Simulation summary

The (100) surface of MgHfBi (P4/nmm) (10.8 Å film) was studied in DFT-r2SCAN, where its theoretical Eg equals 0.0 eV.
A (110) slab of Fe-Ir-Al compound Fe4IrAl5 (with a thickness of about 8 Å) was studied in DFT-HSE06, where its theoretical Eg equals 0.0 eV.
the hafnium zirconium titanium oxide Hf2ZrTiO8 (No. 44) was studied in GLLB-SC, where its theoretical Eg equals 4.8 eV.
Bi2SSeTe (No. 11) was studied in evGW0@r²SCAN, where its theoretical Eg equals 0.7 eV.
the Ti-Ir-Co compound TiIrCo (No. 194) was studied in DFT-HSE06, where its theoretical Eg equals 0.0 eV.
The (001) surface of Hf-Pd-Au compound HfPdAu2 (No. 59) (d_slab = 10.0 Å) was studied in DFT-HSE06, where its theoretical Eg equals 0.0 eV.
Sn2GeSi (P21/m) was studied in DFT-HSE06, where its theoretical Eg equals 0.6 eV.
The (110) surface of Mn-Pt-Al compound MnPt2Al (No. 123) (d_slab = 12.1 Å) was studied in DFT-HSE06 (remark: not the ground state), where its theoretical Eg equals 0.0 eV.
Within HISS+SOC, Au2SnBi (Pmmn) is found to have a theoretical Eg of 0.0 eV.
Within BLYP, SrCaY4O8 (F-43m) is found to have a theoretical Eg of 4.0 eV.
Within HSE12s, a (0001) slab of Pt-Ag compound Pt3Ag2 (around 12 angstroms thick, outermost platinum swapped out for nickel) is found to have a theoretical Eg of 0.0 eV.
Within HSE12, the (110) surface of Ru2PtNiAl4 (P4/mmm) (4.3 Å film) is found to have a theoretical Eg of 0.0 eV.